Calculated properties

Formula	Space group	Method	Energy of formation [eV per atom]
Ti2ZrHfSi4	Pmm2, no. 25	r2SCAN meta-GGA	-0.5